Computed values

According to r2SCAN, Sr2AlNbO6 in Fm-3m (+0.75% biaxial strain in the (111) plane) has a strain energy of 1.638 meV per atom and an average in-plane stress (tensile positive) of 2.931 GPa.

According to rVV10, CuSnBi in R-3m, No. 166 has a bulk elastic modulus of 54 GPa.

At the r2SCAN+D3(BJ) level, TeO<sub>2</sub>H<sub>2</sub> in P4/mmm, No. 123 (using the TeO<sub>2</sub>F<sub>2</sub> cell parameters) shows a calculated band-gap energy of 1.80 eV.

At the PBEsol level, CuAl<sub>3</sub>P<sub>2</sub>Te<sub>2</sub> in P-4m2, No. 115 shows a wavenumber of the lowest-lying optical phonon at the Brillouin zone centre (negative if imaginary) of 52.67 cm-1.

According to GW (G0W0@r2SCAN), ZrSeTe in I2<sub>1</sub>2<sub>1</sub>2<sub>1</sub>, No. 24 has a calculated band-gap energy of 2.15 eV.

At the SevenNet-l3i5 (machine-learned potential) level, BaSrCdP<sub>2</sub> in Cmc2<sub>1</sub>, No. 36 (remark: without LO-TO splitting) shows an ω<sub>max</sub>(Γ) of 238 cm-1.

According to r2SCAN, TaMoW<sub>6</sub> in Cmmm, No. 65 (remark: doubtful) has a near-Fermi-level density of states (DOS, window half-width ≈ 0.2 eV) of 0.370 states/eV per atom.

At the PBEsol+U level, a nanosheet of chromium(III) oxide chloride (uniaxial strain ε<sub>yy</sub> = +0.5%, y in-plane and ⊥ shortest lattice vector) shows a calculated band-gap energy of 1.77 eV.